First-principles data

According to r2SCAN+D3(BJ), a sheet of HfNbSnS6 [P312] (1 layer) has a mean density of states in a window of roughly ±0.2 eV centred on EF of 0.242 states/eV per atom.
According to HSE06 hybrid DFT, MgTiAu4 [P4/mmm, No. 123] has a mean density of states in a window of roughly ±0.2 eV centred on EF of 0.413 states/eV per atom.